{"formula": "TaNb7N4", "sg": "P3m1", "case": "neutral Nb_{Ta} center, 48-atom supercell", "xc": "optB88-vdW", "DOS near EF (about ±0.4 eV) [states/eV per atom]": 0.435}
{"formula": "CoNiAs", "sg": "F-43m", "case": "Pd_{Co} center, 1-in-8 replacement", "xc": "GGA-PBEsol", "DOS near EF (about ±0.4 eV) [states/eV per atom]": 0.741}
{"formula": "SnGe3", "sg": "R3m", "case": "neutral v_{Sn} center (site 2 of 2), 32-atom supercell", "xc": "OFR2", "DOS near EF (about ±0.4 eV) [states/eV per atom]": 0.230}
{"formula": "Nb2AlSb3", "sg": "P-4m2", "case": "Si_{Sb} center (8-fold site), 1-in-24 replacement", "xc": "HSE", "DOS near EF (about ±0.4 eV) [states/eV per atom]": 0.202}
{"formula": "RhPdGa", "sg": "I4mm", "case": "Au substituting for Pd, 1 in 9", "xc": "v2-sregTM", "DOS near EF (about ±0.4 eV) [states/eV per atom]": 0.624}
{"formula": "Cr3Si-type Mo3Si", "case": "W_{Mo} center, 1-in-24 replacement", "xc": "GGA-PBEsol", "DOS near EF (about ±0.4 eV) [states/eV per atom]": 0.481}
{"formula": "VPd5Au2", "sg": "I4/mmm", "case": "neutral Va_{V} center, 32-atom supercell", "xc": "HSE12s", "remark": "doubtful: a missing or small moment may come from starting with too little spin, or none", "DOS near EF (about ±0.4 eV) [states/eV per atom]": 0.492}
{"formula": "Mg3IrCu2", "sg": "P-3m1", "case": "neutral Cu-on-Mg antisite (next to 5 Cu and 3 Ir), 48-atom cell", "xc": "mBEEF", "DOS near EF (about ±0.4 eV) [states/eV per atom]": 0.312}